Computed values

cubic La$_{2}$O$_{3}$, point defect Nb$_\text{La}$, Wyckoff 24d, CN = 6 (O), d$_{avg}$ = 2.45 Å, μ$_{i}$ = μ$_{i}$(elemental phase) / HSE06 hybrid DFT (remark: a hybrid suits this metal reservoir poorly; not checked against measurements) / defect formation energy at the valence band maximum (q = -2) 13.59 eV
B-Nb$_{2}$O$_{5}$, point defect Br$_\text{O}$, at the 4e position coordinated by 2 Nb atoms, mean bond length 1.93 Å, optimal growth conditions for incorporation, with Br and O chemical potentials of -1.08 and -3.19 eV referenced to the pure elements / r²SCAN with HSE06 band edges + a polaron self-interaction correction (remark: not checked against measurements) / defect formation energy at the valence band maximum (q = 0) 2.34 eV
wurtzite BeO, point defect Er$_\text{Be}$, Δμ_Er = 0 eV, Δμ_Be = 0 eV, relative to the elemental phases / r²SCAN with HSE06 band edges (remark: an unsure finite-size correction; the guest's 4f shell is frozen; not checked against measurements) / defect formation energy at the valence band maximum (q = -3) 32.83 eV / defect formation energy at the valence band maximum (q = -4) 42.79 eV / defect formation energy at the valence band maximum (q = -5) 52.36 eV
Ge4Se3S (space group P-1), Ag on Ge's site, an ordered alloy, on the 2i site with 1 S + 2 Se neighbours at a mean 2.53 Å, in the growth that favours it most, with chemical potentials relative to the elements of 0 eV for Ag and 0 eV for Ge / r²SCAN+rVV10 with HSE06 band edges (remark: a lower state may be missing; not checked against measurements) / defect formation energy at the valence band maximum (q = -2) 2.70 eV / defect formation energy at the valence band maximum (q = -3) 3.77 eV